First-principles data

Task: estimate the DFT-PBEsol result for ordered In0.125Ga0.375Al0.5 (#6).
Answer: mean distance from Ga to its 12 nearest neighbours 2.931 Å and mean distance from In to its 12 nearest neighbours 3.019 Å